Simulation summary

Task: estimate the r2SCAN result for Zn-for-Ta substitution in amorphous Ta$_{39}$Al$_{14}$N$_{47}$ (sample mean, one value per site) (remark: not checked against measurements; a learned potential made the glass).
Answer: ΔE$_{sub}$, reference: bulk Zn, bulk Ta 1.88 eV

Task: estimate the BEEF-vdW on rescaled rev-vdW-DF2 geometries result for one Mg atom filling a monovacancy 0.3 Å beneath the Ru(10$\bar{1}$1) surface (remark: the same calculation in rev-vdW-DF2 missed its lab check on pure metals).
Answer: E$_f$(Mg_Ru) with respect to solid Mg and Ru -0.71 eV and solute segregation energy (zero at the corresponding site 4.4 Å deep, negative where this site is more stable) -1.25 eV

Q: What does RPBE on rescaled rev-vdW-DF2 geometries give for a single Ni-for-Si substitution 2.3 Å deep in the Mo/Si-terminated (110) slab of tetragonal MoSi$_2$ (remark: the same calculation in rev-vdW-DF2 missed its lab check on pure metals)?
A: The substitution energy relative to bulk Si and ferromagnetic bulk Ni is 1.47 eV and the solute segregation energy (zero at the corresponding site 4.5 Å deep, negative where this site is more stable) is -0.21 eV.

Task: estimate the r2SCAN result for P-for-Zr substitution in amorphous Cu$_{50}$Zr$_{50}$ (sample mean, one value per site) (remark: not checked against measurements; a learned potential made the glass; only 1 site gave a value).
Answer: ΔE$_{sub}$, reference: bulk P, bulk Zr -0.65 eV